Computed values

compound	space group	case	functional	remark	result
rhombohedral Sc2Ru3Ir	R-3m	-	optB86b-vdW	doubtful: it includes the strain energy of another functional's geometry	formation enthalpy -0.46 eV/atom
orthorhombic La3YAs4	Cmmm	-	GGA-PBEsol	-	min. optical phonon freq. at Γ (imag. as negative) 79.10 cm-1
monoclinic Sr2MgI6	C2/m	-	r²SCAN+rVV10	without LO-TO splitting	maximum zone-center phonon frequency (no LO-TO splitting) 217 cm-1
MgScIrSn	F-43m	-	PBEsol0	-	calculated smallest direct gap 2.087 eV
Mg2HfO4	C2/m	-	GGA-PBEsol	-	formation enthalpy -3.10 eV/atom
trigonal CaRhPtO6	P312	-	HSE	without LO-TO splitting	maximum zone-center phonon frequency (no LO-TO splitting) 675 cm-1
tetragonal MgCdPt2In2	P-4m2	+2% biaxial strain in the (001) plane, other dimensions held	r²SCAN+SOC	-	electronic density of states near the Fermi level (within about 0.2 eV) 0.420 states/eV per atom
tetragonal BaCuAlSi2	I-4m2	-	r²SCAN	doubtful: two programs disagree under PBEsol	direction-averaged Drude plasma frequency 3.307 eV
tetragonal Pd5AgSe	P4/mmm	-	HSE	-	single-crystal elastic constant C44 42.07 GPa; Poisson's ratio νH in the Hill approximation 0.363; isotropic aggregate VP 4.329 km s⁻¹; S-wave velocity of the polycrystalline material 2.007 km s⁻¹; Debye temperature (elastic) 266.2 K
monoclinic YNi	P21/m	-	LAK	-	calculated band gap 0.00 eV
cubic Fe3Rh	Pm-3m	-	LDA+SOC	not the ground state	electronic density of states near the Fermi level (within about 0.2 eV) 1.755 states/eV per atom; largest on-site spin moment 2.360 μ_B; largest absolute orbital contribution to an atom's magnetic moment 0.096 μ_B
tetragonal Mg3BN3	P4/mmm	-	mBJ	doubtful	harmonic mean of the directional hole effective masses 1.034 mₑ
trigonal B2Al4P5As	P3m1	-	r²SCAN	doubtful	⟨ε∞⟩ 8.529; polarization-averaged long-wavelength refractive index 2.920
orthorhombic Ca2Zn2In	Immm	-	GGA-PBEsol	-	bulk modulus 46 GPa
orthorhombic Cu3AsS4	Pmn21	+1% biaxial strain in the (100) plane, other dimensions held	r²SCAN	without LO-TO splitting	maximum zone-center phonon frequency (no LO-TO splitting) 337 cm-1
trigonal BaMg2P2O8	P-3	-	PET-MAD-S 1.6 (machine-learned potential)	-	bulk modulus 72 GPa
orthorhombic BeHg3S2Se2	Fmm2	-	optPBE-vdW	-	S-wave velocity of the polycrystalline material 1.619 km s⁻¹; Debye temperature (elastic) 184.5 K
orthorhombic FeNi4	Immm	-	GGA-PBEsol	-	formation enthalpy -0.03 eV/atom
CsLi2Sb	R-3m	-	HSE12	-	conduction-band effective mass 0.26 mₑ
Mg2HgI4	R-3m	-	r²SCAN+rVV10	-	min. optical phonon freq. at Γ (imag. as negative) 16.59 cm-1
cubic MgZn7Si4	P-43m	-	HISS	-	calculated band gap 0.00 eV
monoclinic RbAlTe2	C2/c	-	r²SCAN+D3(BJ)	-	mean atomic volume 37.7 Å^3/atom
tetragonal Y4MgZn	P4/mmm	-	OFR2	-	electronic density of states near the Fermi level (within about 0.2 eV) 1.359 states/eV per atom
tetragonal CsRbCaH4	I4mm	-	GGA-PBEsol	-	min. optical phonon freq. at Γ (imag. as negative) 54.05 cm-1; ⟨ε∞⟩ 3.270; polarization-averaged long-wavelength refractive index 1.808; optical birefringence (extraordinary minus ordinary) -0.017